Calculated properties

[r²SCAN+rVV10] C22H20B2F8N4 in #2: effective electron mass at 20° to the [1−11] direction = 0.98 m_e, effective electron mass at 28° to the [10−1] direction = 3.5 m_e, effective electron mass at 19° to the [111] direction = 19 m_e
[r²SCAN] Sn2PrLi in #63 (remark: 4f levels left out): computed band gap including spin-orbit coupling = 0.00 eV
[r²SCAN] AlNi7Si2 in #139: average Ni Bader charge = -0.46 e, average Al Bader charge = 1.97 e, average Si Bader charge = 0.64 e
[r²SCAN+rVV10] Rb4AuBr7 in C2/m: CIE L* = 54, a* coordinate in CIELAB color space = 3, CIELAB yellow-blue coordinate b* = 33, CIELAB chroma = 34